Computed values

Sn3PtS6Se2 [C2, No. 5]
functional: PBEsol
calculated smallest direct gap: 0.813 eV

SbAlI6 [C2/m, No. 12]
functional: HSE06+D3
calculated smallest direct gap: 2.896 eV

Li2SrS2 [I4_1/amd, No. 141]
functional: revPBE0
calculated smallest direct gap: 4.799 eV

Al2ScYN4 [R3m, No. 160]
functional: HSE06
calculated smallest direct gap: 2.219 eV

CaAg2S2 [P-3m1], at 10 GPa
functional: GW (G0W0@HSE06)
calculated smallest direct gap: 2.279 eV
median energy of the optical transitions: 6.882 eV

In4SiS4 [Cc], -2% uniaxial strain along [010]
functional: GW (G0W0@PBEsol)
calculated smallest direct gap: 0.913 eV

pyrite-type SiN2, biaxially strained by -1.2% in the (001) plane
functional: HSE06
calculated smallest direct gap: 7.437 eV
energy relative to the unstrained cell: 6.235 meV/atom
mean in-plane stress, positive in tension: -11.59 GPa

Al3In4As6Sb [R3m, No. 160]
functional: SOGGA
remark: doubtful: the gap is so narrow that the bands may be crossed or inverted
calculated smallest direct gap: 0.106 eV

SnCdO2 [Pmm2, No. 25], at a pressure of 8 GPa
functional: HISS
calculated smallest direct gap: 1.684 eV

Ba3SeO6 [R-3, No. 148]
functional: r2SCAN
calculated smallest direct gap: 3.403 eV

CoLaC2 [P4_1, No. 76], using the LaRuC2 cell parameters
functional: HSE06
calculated smallest direct gap: 0.635 eV

C4H20B4Cl2N2O6 [P-1, No. 2]
functional: revM06
calculated smallest direct gap: 7.400 eV